Computed values

formula; space group; theory; E_form [eV/atom]
S3Te2Zn5; #5; PET-OMAD-S (machine-learned potential); -0.62
HfPtSe6Ti; #149; vdW-DF2; -0.89